Calculated properties

DFT (r2SCAN) predicts that LaGe on Ge(001) has an interface energy E_int of 0.29 J/m^2.

DFT (r2SCAN) gives silicon(110) with a calcium monosilicide overlayer, with Sc segregated at the interface an interface energy E_int of 0.18 J/m^2.

DFT (r2SCAN) predicts that silicon(110) with a C49-TiSi2 overlayer, with La segregated at the interface has an interface energy E_int of 0.83 J/m^2.

DFT (r2SCAN) predicts that c-BN(001) with a Cu2As overlayer has an interface energy E_int of 4.14 J/m^2.

DFT (r2SCAN) gives beryllium telluride (001) with a holmium overlayer an interface energy E_int of -1.21 J/m^2.

DFT (r2SCAN) gives aluminum phosphide (110) with a tantalum overlayer an interface energy E_int of 0.74 J/m^2.

DFT (r2SCAN) gives 3C-SiC(100) with a scandium monoselenide overlayer an interface energy E_int of 1.94 J/m^2.

DFT (r2SCAN) gives H-terminated diamond(110) with a niobium monoboride overlayer an interface energy E_int of 2.60 J/m^2.